Calculated properties

r2SCAN+U predicts that tetragonal K2NaVOF5 (I4mm) has a D_calc of 3.11 g cm⁻³ and an energy relative to competing phases of -32 meV/atom.
r2SCAN+rVV10 predicts that the (110) surface of TlBi2F7 (Cmmm) has a surface energy γ of 0.33 J m⁻².